First-principles data

Crystal & Symmetry & Case & Functional & Remark & Result \\
\hline
amorphous-phase Ga₂O₃ & - & O atom (bonded to 3 Ga; 3.97 Å from the defect) at interstitial H (charge -1; as a hydroxyl; nearest metals Ga at 2.4 Å, Ga at 2.5 Å, Ga at 2.8 Å, Ga at 3.0 Å and Ga at 3.0 Å) & DFT (r2SCAN) & not checked against measurements; a learned potential made the glass; metals trap two of the electrons; includes a lasting rearrangement of the glass; without the cell's charged background, about 0.2 eV higher per unit of positive charge; with the core hole its sign may differ & ΔEB(O 1s, initial state) with respect to the pristine-film O average 0.58 eV; initial-state ΔBE(O 1s) vs. the same atom without the defect -0.01 eV \\
ordered Hf₀.₅Zr₀.₅O₂ & Pc & Al dopant on a Zr site neighboring a Ta dopant on a Hf site, polar orthorhombic phase, Hf and Zr in alternate (001) planes, charge +1, spin 1/2, about C1 symmetry, nucleus: Ta with 7 O at 1.93 to 2.22 Å, part of the defect, 3.25 Å from the atom with the most spin & DD-PBE0 on HSE06 geometries & a lower, rearranged state exists & Voronoi atomic spin population ρ -0.003 electrons \\
wurtzite GaN & P63mc & Be on Ga's site next to Si on Ga's site, charge 0, atom: Be with 4 N at 1.77 to 2.02 Å, part of the defect & HSE06 ΔSCF on r²SCAN geometries & such values missed their lab check, which had only other elements & Be 1s XPS chemical shift vs. Be on the Ga site (q = -1) 0.63 eV \\
W substituting for Ga, with H added, near the a-SiO₂/a-InGaZnO₄ interface & - & at a depth of 2.7 Å in amorphous InGaZnO₄ from interface 1 & hybrid DFT (HSE06) & one site in one model; one charge is only metastable; the glass itself may hold the carrier; the passivant doesn't stay bonded at the defect; includes a wider rearrangement of the stack; an unsure charge correction; not checked against measurements & +4/+2 trap level above the valence band edge of amorphous InGaZnO₄ 3.25 eV \\
the aqueous half-reaction [VOF(H2O)4]⁺ + e⁻ ⇌ [VF(OH)2(H2O)3] & - & - & PBE0-D3(BJ)/SMD//B3LYP-D4 with 12 explicit outer waters & the method's mean absolute error on like measurements is 0.19 V & standard reduction potential vs. SHE 0.27 V \\
amorphous In-Ga-Zn-O (In:Ga:Zn = 2:1:1) & - & O atom (bonded to 2 In, 1 Ga and 1 Zn; 3.88 Å from the defect) at interstitial H (charge -1; as H on metal; nearest metals In at 1.8 Å, Ga at 1.9 Å, Ga at 2.7 Å, Ga at 3.2 Å and In at 3.2 Å) & DFT (r2SCAN) & such values missed their lab check; a learned potential made the glass; the structure isn't a minimum in HSE06; usually not the lowest form at this charge; includes a lasting rearrangement of the glass & ¹⁷O quadrupolar coupling constant C_Q 2.41 MHz; η (EFG) 0.09 \\
anatase TiO2 with 1 Nd for Ti and 1 Ta for Ti in 16 formula units & - & lowest arrangement found, stress-free, space group P1, the ideal anatase cell's axes a ≤ b & PBEsol on r²SCAN+rVV10 geometries & this method missed its lab check & optical relative permittivity parallel to a 6.33; electronic dielectric constant ε∞ along b 6.35; ε∞ (E ∥ c) 5.78 \\
cubic diamond (C) & - & substitutional N neighboring substitutional N, charge 0, D3d symmetry, atom: the other of the defect's two N, with 3 C as neighbours & DFT (r2SCAN) & - & largest eigenvalue of the on-site force-constant matrix (all other atoms held fixed) 52.4 eV/Å²; middle eigenvalue of the on-site force-constant matrix with all other atoms held fixed 51.2 eV/Å²; minimum principal value of the onsite force-constant tensor Φii (all other atoms clamped) 29.7 eV/Å² \\
bare bixbyite Y2O3(111) & - & surface Y atom (bonded to 5 O, and to F of the adsorbate; 0.9 Å below the adsorbate-free surface's top heavy atom; one of 2 alike) beside reacted MoF6 (split into F5Mo (on O and Y) and F (on Y)), coverage 0.52 per nm² & HSE06 ΔSCF on r²SCAN+rVV10 geometries & its lab check passed, but had no case like this; other products may be lower; less sure for a transition metal in a compound & XPS chemical shift of Y 3d5/2 from the substrate component 0.38 eV \\
gas-phase protolysis Nb((CH3)3CN)(N(CH3)2)3 + N2H4 → Nb((CH3)3CN)(N(CH3)2)2(NH2NH) + HN(CH3)2 & - & - & ωB97X-D3(BJ) & - & ΔS‡ (298 K, 1 bar, singlet path, vs. separated reactants) -189.1 J/(mol K); ZPVE term in the enthalpy barrier for the singlet channel with respect to infinitely separated reactants -2.8 kJ/mol \\
complex of hydrogen with silicon-site phosphorus close to where Si₂N₂O meets (001)-oriented Si & - & located in Si, interface 1 at a distance of 3.5 Å & hybrid DFT (HSE06) & one site in one model & net spin moment of the cell at charge 0 0.00 μB \\
additional Br atom in a-W₂N & - & not ZPE-corrected, mean across cells & PBEsol on rescaled r²SCAN geometries & not checked against measurements; the glass itself settled at a saddle, which makes this unsure; an unconverged hop may be higher; leaves out a cell with no converged saddle; for H in metallic glasses such barriers are mostly above the measured ones; a learned potential made the glass & activation energy for permeation per atom relative to Br₂ gas 5.06 eV \\
one Se atom on free-standing graphene with a divacancy rebuilt as three pentagons and three heptagons & - & - & RPBE-D3(0) on r²SCAN+rVV10 geometries & r2SCAN+rVV10 missed the one such barrier measured; bonds of the sheet break open; the atom probably desorbs more easily than it passes; partly strain, at r2SCAN+rVV10's lattice constant & through-sheet diffusion barrier measured from the landing position 4.90 eV \\
pristine rhodium (111) substrate & - & Ti atom (bonded to 4 O, and to Rh of the surface) of intact adsorbed Ti(OMe)4, at a coverage of 1.01/nm² & RPBE ΔSCF on r²SCAN+rVV10 geometries & its lab check passed, but had no case like this; its calibration, in a metal, may not carry over; less sure for a transition metal in a compound & Ti 2p3/2 BE (vs. EF, one-point calibration to experiment) 455.32 eV \\
Si(111), with one H on each top Si atom & - & etch step (*Si)3Si(CH3) + HF(g) → (*Si)2SiF(CH3) + *SiH (HF breaking the Si-Si back bond), 1.15 nm² cell & HSE06-D3(BJ)//r²SCAN+rVV10 with a CCSD(T) cluster correction & r2SCAN+rVV10 missed its lab check on barriers; a lower path may exist & energy barrier from the adsorbed reactants to the transition state 2.36 eV; barrier height relative to the separated reactants 2.24 eV; reverse activation barrier 2.33 eV \\
gaseous S(NMe2)2 & - & name: bis(dimethylamido)sulfur & r²SCAN-D4//ωB97X-D3(BJ) & not checked against measurements; the ion is at best metastable & AEA to a weakly bound anionic complex of fragments -0.16 eV; anion VDE (anion is a weakly bound complex of fragments) 2.02 eV \\
an extra Ga atom in amorphous Ta2O5 & - & charge +3, mean over cells & PBEsol on r²SCAN geometries & not checked against measurements; a learned potential made the glass & migration barrier over 10 Å from the lowest-energy site 2.15 eV \\
reaction Ni(CH2CHCH2)(Cp)* → Ni(CH2CCH2)(Cp)* + H* on Si-terminated NiSi2(111) precovered with 5.2 I per nm² & - & slab area 1.15 × 10⁻¹⁴ cm² per cell & rev-vdW-DF2 & - & C-H separation at the saddle point for the dissociating bond 1.82 Å; ν‡ (magnitude of the imaginary frequency, fixed slab) 597 1/cm; total net Bader charge of the adsorbed species in the TS geometry -1.03 e; ZPE correction to Ea,fwd -0.25 eV \\
the reaction SiClI* → SiI* + Cl* on Co/Si-terminated CoSi2(110) & - & - & r²SCAN+rVV10//rev-vdW-DF2 & the same calculation in rev-vdW-DF2 missed its lab check; the barrier may be too low, as DFT didn't follow the whole path & activation energy from the adsorbed reactant 0.58 eV \\
gas-phase abstraction Ti(CH3)2Cp2 + NH2 → Ti(CH2)(CH3)Cp2 + NH3 & - & - & transition-state theory with Eckart tunneling on PW6B95-D3(BJ)//ωB97X-D3(BJ) & not checked against measurements & log10(k∞/cm³ molecule⁻¹ s⁻¹) at 100 °C -14.3; log10(k∞/cm³ molecule⁻¹ s⁻¹) at 200 °C -14.1; log10(k∞/cm³ molecule⁻¹ s⁻¹) at 300 °C -13.9; log10(k∞/cm³ molecule⁻¹ s⁻¹) at 400 °C -13.7 \\
hydroxylated (001) surface of monoclinic HfO₂ with 7.6 bridging OH groups per nm² & - & band of the antisymmetric Hf-O stretch of O bonded to two Hf and Mo (mixed with the skeletal bend at Mo bonded to Cl and five O; skeletal bend at Hf bonded to seven O; one mode per cell) at the reacting site after the step O-H* + MoO2Cl2 → O-MoO2Cl* + HCl, computational cell 1.1 nm² in area & r²SCAN+rVV10 & the product may have lower forms & average interatomic distance in the bonds that stretch 2.047 Å; Cartesian spring constant between the bonded atoms along the internuclear axis 7.8 eV/Å² \\
β-Si₃N₄(0001) surface with 6.0 NH₂ and 6.0 NH groups per nm² & - & etch step (*N)2(*NH)Si(NH2) + HF(g) → (*N)(*NH)SiF(NH2) + *NH (HF breaking the Si-N back bond (to *N), with a neighbouring group of the surface as the proton's relay), periodic surface cell, 1.50 nm² in area & r²SCAN+rVV10 & - & bond distance of the new Si–F bond in the final state 1.62 Å; length of the new N-H bond in the product (shorter of two) 1.01 Å; length of the new N-H bond in the product (longer of two) 1.01 Å \\
amorphous In-Ga-Zn-O (In:Ga:Zn = 1:1:2) & - & Zn atom (bonded to 5 O; 3.27 Å from the defect) at an O vacancy with one H 3.1 Å away (charge -1; as H on metal; the missing O was bonded to 2 Ga and 1 Zn; the metals nearest to the vacant site are In at 1.8 Å, Zn at 2.1 Å, Ga at 2.7 Å, In at 3.0 Å and Ga at 3.1 Å) & LAK on r²SCAN geometries & such values missed their lab check; a learned potential made the glass; it may ionize in a larger cell; metals trap two of the electrons, and in HSE06 such forms are almost never as stable as charge +1 & electric quadrupole interaction constant C_Q(⁶⁷Zn) -23.0 MHz \\
amorphous GaZnO_x (Ga/Zn = 2/1) & - & O atom (bonded to 1 Ga and 2 Zn at 1.83 to 1.95 Å), melt-quench model no. 8, without defects & LAK on r²SCAN geometries & such values missed their lab check; a learned potential made the glass & ¹⁷O quadrupolar coupling constant C_Q 4.92 MHz \\